Computed values

In₇P₄As₃ [No. 160], R3m-ordered, unlike-pair fraction 14% by GFN1-xTB (tight binding) -> relative energy taking the R3m atomic ordering with 29% unlike-species pairs as zero 1.877 meV per atom